crystal & case & functional & remark & Mn character of the CBM [%] & minority-minus-majority spin splitting of the conduction band minimum (CBM) [eV] \\
\hline
R3m-phase InGaZnO$_4$ doped on the In site at Mn/(Mn + In) = 11.1 at.% (1.4×10²¹ Mn atoms/cm³) & layered Ga/Zn ordering, periodically repeated neutral impurities, r2SCAN lattice of the pure host crystal, spin-orbit coupling not included & HSE06 on r2SCAN geometries & not checked against measurements & 0.9 & 0.012 \\